formula & space group & functional & net spin moment [μB/atom] \\
\hline
tetragonal Mn2RhO6 & P42/mnm & r2SCAN & 0.00 \\